First-principles data

the reaction MoH2Cp2* → MoH2(cyclo[CCHCHCHCH])(Cp)* + H* on Mo(321) precovered with 6.6 CO per nm² (1.67 nm² cell) was studied in rev-vdW-DF2 (remark: this method missed its lab check on clean surfaces' barriers; the barrier may be too low, as DFT didn't follow the whole path; DFT didn't follow the whole path), where its energy of the transition state relative to the gas-phase reactant equals -3.09 eV.